- rhombohedral MnO (manganese monoxide) [No. 166]: DFT (PBEsol) lattice parameter a 3.146 angstrom, lattice parameter c 7.284 angstrom, D_calc 5.662 g/cm3, mean nearest-neighbour distance 2.184 angstrom, smallest first-neighbour distance of oxygen 2.184 angstrom, maximum first-shell bond length around oxygen 2.184 angstrom [measured: a = 4.45 Å (NaCl type, rhombohedrally distorted); MnO (Fm-3m): density 5.43 g/cm³ (293 K)]
- tetragonal MoCSi [No. 107], +2% isotropic strain within the (001) plane: r2SCAN meta-GGA lattice parameter a 3.015 angstrom, lattice parameter c 8.589 angstrom, D_calc 5.788 g/cm3, mean nearest-neighbour distance 2.049 angstrom, smallest first-neighbour distance of molybdenum 2.155 angstrom, maximum first-shell bond length around molybdenum 2.155 angstrom
- tetragonal PbLa2GeO6 [No. 87]: DFT (PBE) lattice parameter a 5.926 angstrom, lattice parameter c 8.336 angstrom, D_calc 7.416 g/cm3, mean nearest-neighbour distance 2.071 angstrom
- trigonal ordered W0.5Mo0.5SSe [No. 156]: PBE+D3(BJ) lattice parameter a 3.213 angstrom, lattice parameter c 12.44 angstrom, D_calc 7.497 g/cm3, mean nearest-neighbour distance 2.448 angstrom
- orthorhombic Al9NbTa2 [No. 69]: DFT (PBE) lattice parameter a 5.456 angstrom, b 8.593 angstrom, lattice parameter c 16.37 angstrom, D_calc 6.038 g/cm3, mean nearest-neighbour distance 2.725 angstrom, smallest first-neighbour distance of tantalum 2.725 angstrom
- Mn3Ni3O8 [R-3m]: PBE+U lattice parameter a 6.002 angstrom, lattice parameter c 14.58 angstrom
- monoclinic MoNb2Ti2N5 [No. 8], +2.4% isotropic strain within the (001) plane: DFT (PBEsol) lattice parameter a 10.45 angstrom, b 3.064 angstrom, lattice parameter c 7.349 angstrom, D_calc 7.294 g/cm3, mean nearest-neighbour distance 2.117 angstrom, smallest first-neighbour distance of titanium 2.083 angstrom
- tetragonal ordered Sc0.25Ga0.5Al0.25N [No. 111]: DFT (PBEsol) lattice parameter a 4.579 angstrom, lattice parameter c 4.516 angstrom, D_calc 4.689 g/cm3, mean nearest-neighbour distance 1.942 angstrom, smallest first-neighbour distance of gallium 1.968 angstrom, maximum first-shell bond length around gallium 1.968 angstrom